DFT results

r2SCAN meta-GGA gives a defect pair of Hf on the La site and Zr on the La site (Hf$_{La}$–Zr$_{La}$) in hexagonal lanthanum sesquioxide (charge state +2, at the O site coordinated by 4 La at 2.37–2.45 Å) (remark: such values missed their lab check, which had only other elements) a mean initial-state La 3d binding energy shift of 2 atoms at 2.8 Å from the defect centre, relative to the pristine crystal of 0.39 eV, an initial-state La 3d core-level shift ΔE$_{B}$ with respect to the perfect crystal for the atom at 4.0 Å from the defect centre of 0.17 eV and a mean initial-state La 3d binding energy shift of 2 atoms at 5.4 Å from the defect centre, relative to the pristine crystal of 0.47 eV.